Calculated properties

| formula | space group | case | method | remark | result |
|---|---|---|---|---|---|
| Ag2Cu4Al | R3m | (11-20) surface, 5.5 Å film | r2SCAN+D3(BJ)-ATM | doubtful | density of states within about 0.2 eV of the Fermi level 0.367 states/eV per atom |
| Ti3Ni2 intermetallic | P4/mmm | (110)-oriented surface, 6.3 Å slab | PBEsol | doubtful | density of states within about 0.2 eV of the Fermi level 1.377 states/eV per atom |
| CaRhZn intermetallic | Pnma | (010)-oriented surface, 8.7 Å slab | HSE06 | - | density of states within about 0.2 eV of the Fermi level 0.300 states/eV per atom |
| Hf5Te4 | I4/m | (110) surface, 7.5 Å film | r2SCAN | - | density of states within about 0.2 eV of the Fermi level 0.300 states/eV per atom |
| Sr3NiAu intermetallic | C2/m | - | BEEF-vdW | - | density of states within about 0.2 eV of the Fermi level 0.907 states/eV per atom |
| PuOsB4 | Cmmm | (010) surface, 14.1 Å film | HSE06 | not the ground state | density of states within about 0.2 eV of the Fermi level 0.161 states/eV per atom; spin polarisation near the Fermi level 18.28 %; largest spin moment on one atom 4.485 μB |
| Ti3V2C5 (titanium vanadium carbide) | C2/m | - | PBEsol | - | density of states within about 0.2 eV of the Fermi level 0.337 states/eV per atom; shear modulus (Hill average) 210.9 GPa; Young's modulus (Hill average) 509.9 GPa; Poisson's ratio (Hill average) 0.209; longitudinal speed of sound in a polycrystal 10.29 km/s; transverse speed of sound in a polycrystal 6.246 km/s |
| Ir3Pt intermetallic | I4/mmm | (100)-oriented surface, 5.8 Å slab | r2SCAN+SOC | - | density of states within about 0.2 eV of the Fermi level 1.295 states/eV per atom |
| Mn2GaGe (manganese gallium germanide) | I4mm | (110)-oriented surface, 5.7 Å slab | HSE06 | - | density of states within about 0.2 eV of the Fermi level 0.286 states/eV per atom; spin polarisation near the Fermi level 20.25 %; largest spin moment on one atom 4.189 μB |
| Hf3Zn2In | P4/mmm | (110) surface, 8.5 Å film | HSE06 | - | density of states within about 0.2 eV of the Fermi level 0.696 states/eV per atom |
| NdIr2Ge2 (neodymium iridium germanide) | P4/nmm | - | HSE06 | - | density of states within about 0.2 eV of the Fermi level 0.803 states/eV per atom; spin polarisation near the Fermi level 46.27 %; largest spin moment on one atom 3.343 μB |
| Zr2Mo3Ge4 (zirconium molybdenum germanide) | P21/c | (100)-oriented surface, 12.8 Å slab | HSEsol | - | density of states within about 0.2 eV of the Fermi level 0.486 states/eV per atom |
| CaPtP (calcium platinum phosphide) | P-6m2 | - | optB86b-vdW | - | density of states within about 0.2 eV of the Fermi level 0.401 states/eV per atom; mean Fermi velocity 6.888 10⁵ m/s |
| BaCuCrAs2 (barium copper chromium arsenide) | I-4m2 | (100)-oriented surface, 8.1 Å slab | PBEsol | - | density of states within about 0.2 eV of the Fermi level 0.409 states/eV per atom; spin polarisation near the Fermi level 92.51 %; largest spin moment on one atom 2.959 μB |
| ZrWMoN2 | Cc | - | PBEsol | - | density of states within about 0.2 eV of the Fermi level 0.448 states/eV per atom; shear modulus (Hill average) 133.2 GPa; Young's modulus (Hill average) 348.2 GPa; Poisson's ratio (Hill average) 0.307; longitudinal speed of sound in a polycrystal 6.586 km/s; transverse speed of sound in a polycrystal 3.472 km/s |
| Hf3Zr3GaBi2 intermetallic | P-62m | (10-10)-oriented surface, 19.7 Å slab | PBEsol | - | density of states within about 0.2 eV of the Fermi level 0.768 states/eV per atom |
| ScWO4 | Cmmm | (010) surface, 10.4 Å film | HSE06 | - | density of states within about 0.2 eV of the Fermi level 0.245 states/eV per atom |
| VNiGa | P63/mmc | (10-10) surface, 10.7 Å film | HSE03 | - | density of states within about 0.2 eV of the Fermi level 0.716 states/eV per atom |
| MgY2Ag intermetallic | - | (110)-oriented film, ~10 Å thick | HSE06 | - | density of states within about 0.2 eV of the Fermi level 0.780 states/eV per atom |
| ScZrRuCo intermetallic | F-43m | - | r2SCAN+rVV10 | - | density of states within about 0.2 eV of the Fermi level 0.427 states/eV per atom; mean Fermi velocity 3.566 10⁵ m/s |
| NbCoSi (niobium cobalt silicide) | P4/nmm | - | r2SCAN | - | density of states within about 0.2 eV of the Fermi level 0.453 states/eV per atom |
| CuIn3 intermetallic | P21/m | (010)-oriented surface, 11.8 Å slab | PBEsol | - | density of states within about 0.2 eV of the Fermi level 0.433 states/eV per atom |
| Ta5Cu4Ge4 (tantalum copper germanide) | I4/m | (101)-oriented surface, 10.3 Å slab | HSE06 | - | density of states within about 0.2 eV of the Fermi level 0.324 states/eV per atom |
| TiIrAl2 | I-4m2 | (100) surface, 7.8 Å film | PBEsol | - | density of states within about 0.2 eV of the Fermi level 0.509 states/eV per atom |
| La2Ni4P3 (lanthanum nickel phosphide) | I-4m2 | (100)-oriented surface, 5.9 Å slab | r2SCAN | - | density of states within about 0.2 eV of the Fermi level 0.675 states/eV per atom |
| LuCuCoP2 (lutetium copper cobalt phosphide) | I-4m2 | (100)-oriented surface, 5.6 Å slab | r2SCAN | - | density of states within about 0.2 eV of the Fermi level 0.605 states/eV per atom |
| C2SSiTi4 | P-6m2 | (11-20)-oriented surface, 6.2 Å slab | LDA | - | density of states within about 0.2 eV of the Fermi level 0.737 states/eV per atom |
| FeGaGe (iron gallium germanide) | Fddd | (010)-oriented surface, 4.3 Å slab | r2SCAN | - | density of states within about 0.2 eV of the Fermi level 0.431 states/eV per atom; spin polarisation near the Fermi level -43.01 %; largest spin moment on one atom 2.718 μB |
| Pt2Ni5Ga2 intermetallic | C2/m | (110)-oriented surface, 6.8 Å slab | HSE06 | - | density of states within about 0.2 eV of the Fermi level 0.625 states/eV per atom |
| HfTi2O | - | (100) film, about 9 Å thick (on the ordered crystal's own axes), with Ge for the outermost Ti | r2SCAN | - | density of states within about 0.2 eV of the Fermi level 0.614 states/eV per atom |
| ZrAuGa | P63mc | (11-20) surface, 4.4 Å film | HSE03 | doubtful | density of states within about 0.2 eV of the Fermi level 0.690 states/eV per atom |
| Ta2Ni3 | P4/nmm | (100) surface, 9.4 Å film | TM | - | density of states within about 0.2 eV of the Fermi level 0.856 states/eV per atom |